- HCFC-31 in #4, at 4 GPa: HSE06+D3 maximum distance from C to its first-shell neighbors 1.084 Å, dilatation ΔV/V -23.36 %
- tetracyanoethylene in #14, at 2 GPa: r²SCAN+D3(BJ) maximum distance from C to its first-shell neighbors 1.415 Å, dilatation ΔV/V -12.12 %
- C4N6 in #64, at 4 GPa: r²SCAN+D3(BJ) maximum distance from C to its first-shell neighbors 1.419 Å, dilatation ΔV/V -17.26 %
- Ge7C in #38: r2SCAN meta-GGA maximum distance from C to its first-shell neighbors 2.243 Å
- Si2Ge3C in #44, at 10 GPa: r2SCAN meta-GGA maximum distance from C to its first-shell neighbors 2.062 Å, dilatation ΔV/V -7.825 %
- SiC in Pnnm, at 3 GPa: r2SCAN meta-GGA maximum distance from C to its first-shell neighbors 1.604 Å, dilatation ΔV/V -1.386 %
- GeSiC in #44, +1.5% uniaxial strain along [100]: r2SCAN meta-GGA maximum distance from C to its first-shell neighbors 2.045 Å, mean strain normal to the load axis -0.260 %
- V3C2N in Immm, +1.5% biaxial strain in the (001) plane: r2SCAN meta-GGA maximum distance from C to its first-shell neighbors 2.092 Å, out-of-plane strain ε⊥ for the (001) orientation -0.885 %
- α-magnesium sesquicarbide, -3.6% biaxial strain in the (001) plane: r2SCAN meta-GGA maximum distance from C to its first-shell neighbors 1.317 Å, out-of-plane strain ε⊥ for the (001) orientation 3.544 %
- C3BrN in #11, at 2 GPa: HSE06+D3 maximum distance from C to its first-shell neighbors 1.353 Å, dilatation ΔV/V -16.43 %
- CClN in #59, at 1.5 GPa: HSE06+D3 maximum distance from C to its first-shell neighbors 1.156 Å, dilatation ΔV/V -14.31 %
- Ag2CO3 in P21/m, at 7.5 GPa: r2SCAN meta-GGA maximum distance from C to its first-shell neighbors 1.295 Å, dilatation ΔV/V -10.15 %
- SnCSi in Imm2, +2.4% biaxial strain in the (001) plane: r2SCAN meta-GGA maximum distance from C to its first-shell neighbors 2.251 Å, out-of-plane strain ε⊥ for the (001) orientation -2.087 %
- Sn2Ge4SiC in #42, +2.4% uniaxial strain along [001]: r2SCAN meta-GGA maximum distance from C to its first-shell neighbors 2.242 Å, mean strain normal to the load axis -0.643 %
- Ti6Al3C2N in #8, +1.2% biaxial strain in the (010) plane: r2SCAN meta-GGA maximum distance from C to its first-shell neighbors 2.122 Å, out-of-plane strain ε⊥ for the (010) orientation -0.517 %
- PbSi3CGe3 in #25, +2.4% biaxial strain in the (100) plane: r2SCAN meta-GGA maximum distance from C to its first-shell neighbors 1.921 Å, out-of-plane strain ε⊥ for the (100) orientation -0.924 %